First-principles data

crystal, symmetry, case, method, remark, result
gaseous HfOI2, -, name: diiodooxohafnium, binary-encounter-Bethe (BEB) theory on Hartree-Fock orbitals with an ωB97M-V threshold, not checked against measurements; Hartree-Fock's electronic state may differ from DFT's, total electron-impact ionization cross section at 12 eV 0.944 Å²; total electron-impact ionization cross section at 15 eV 3.70 Å²; total electron-impact ionization cross section at 20 eV 7.64 Å²; total electron-impact ionization cross section at 30 eV 12.0 Å²; total electron-impact ionization cross section at 50 eV 14.7 Å²; total electron-impact ionization cross section at 70 eV 14.9 Å²
amorphous phase of In-Ga-Zn-O with 2:1:1 cation stoichiometry, -, "O atom (bonded to 3 In and 1 Zn; 2.75 Å from the defect) at an O vacancy holding one H (charge -1; as H on metal; the missing O was bonded to 2 In and 2 Zn; nearest metals Zn at 1.5 Å, In at 2.1 Å, In at 2.2 Å, Zn at 2.4 Å and In at 3.4 Å)", r2SCAN meta-GGA, "not checked against measurements; a learned potential made the glass; it may ionize in a larger cell; metals trap two of the electrons, and in HSE06 such forms are almost never as stable as charge +1; without the cell's charged background, about 0.2 eV higher per unit of positive charge; with the core hole its sign may differ", initial-state O 1s binding-energy shift (relative to its element's mean in the defect-free film) 0.30 eV; initial-state O 1s binding-energy shift (relative to the same atom without the defect) 0.20 eV
tetragonal AsNb, "I4₁md, No. 109", "isolated [100] nanowire with a diameter of 0.44 nm, made, longitudinal transport at 300 K, one 3-atom NbAs₂ unit per period", RPBE on rescaled r2SCAN geometries, not checked against measurements; very sensitive to the Fermi level, ballistic conductance 1.14 G₀; ballistic conductance per cross-sectional area 0.568 ×10¹⁵ S/m²; ratio to the bulk's ballistic conductance per area 10.6; ratio to the bulk's conductivity (at the same constant relaxation time) 8.35; share of the ballistic conductance in the majority spin channel 99 %
reaction Ta(N(CH3)2)N* → TaN* + N(CH3)2* on N-terminated ε-TaN(10-11), -, -, optB88-vdW//rev-vdW-DF2, the same calculation in rev-vdW-DF2 missed its lab check, activation barrier from the adsorbed reactant 0.65 eV
bare (0001) surface of α-Al₂O₃, -, "surface Al atom (bonded to 3 O, and to N of the adsorbate; 0.4 Å above the adsorbate-free surface's top heavy atom) beside reacted trisilylamine (split into H8NSi3 (on Al and O) and H (on Al)), 0.73 nm⁻² coverage", PBEsol ΔSCF on r2SCAN+rVV10 geometries, "its lab check passed, but had no case like this; other products may be lower", core-level Al 2p3/2 binding-energy shift (relative to the substrate's own line) -0.08 eV
dissociation of GaHI₂ into GaHI and I in the gas phase, -, -, PBE0-D3(BJ)//ωB97X-D3(BJ), not checked against measurements, bond dissociation energy at 0 K 3.03 eV
amorphous In-Ga-O with In:Ga = 1:2, -, "Ga atom (bonded to 5 O at 1.91 to 1.96 Å), sample 2, generated by quenching, no defect introduced", HSE06 on r2SCAN geometries, such values missed their lab check; a learned potential made the glass, quadrupole coupling C_Q of ⁷¹Ga 16.2 MHz
4H-CSi, -, "substitutional Te impurity at the C site (Te_{C}), 4H structure, k site of the C sublattice, defect charge +2, 1e20 defects per cm³, phonon-carrier scattering excluded, isotropic average", HSE06 (partly with r2SCAN force constants) + T-matrix and Boltzmann transport, "the same calculation in r2SCAN missed its lab check on dopants that give free carriers; from a small supercell, whose images affect the defect strongly", lattice thermal conductivity at 300 K (with only the defect's mass change) 158 W/(m K)